monoclinic K$_2$TlAsS$_3$ (space group Cm) was studied in hybrid DFT (HSE06), where its computed min. direct gap equals 3.13 eV.
Within hybrid DFT (HSE06), hexagonal K$_3$Nb$_3$O$_6$(BO$_3$)$_2$ (space group P$\bar{6}$2m) is found to have a computed min. direct gap of 3.58 eV.